F-terminated α-Al₂O₃(0001) (15.3 F/nm²), ligand transfer F* + TaCl5 → Cl* + TaFCl4, which hands Cl to a top Al atom (originally bonded to 3 O and 3 F), 1.37 nm^2 surface supercell
functional: r2SCAN+rVV10
remark: a surface atom is also pulled from its site; the product has a lower form
Cl-Al distance of the newly formed bond in the product: 2.05 angstrom